Calculated properties

compound	system	functional	remark	transition-state Hirshfeld charge of the reacting silicon atom [e]
a-Si$_2$N$_2$O (1.7 NH$_2$ nm⁻², 3.4 OH nm⁻², 3.4 NH nm⁻²)	etch step (*NH)2(*O)Si(OH) + HF(g) + HF(g) → (*NH)2SiF(OH) + *OH + HF(g) (HF breaking the Si-O back bond, with a second HF as the proton's relay), Si site with initial bond lengths Si-O 1.62, 1.66 Å and Si-N 1.70, 1.73 Å, breaking the 1.66 Å bond, 1.18 nm² cell	r2SCAN+rVV10	one patch of a glass that a learned potential made; one site of one small amorphous model; the surface is metastable, as it has a lower form	0.55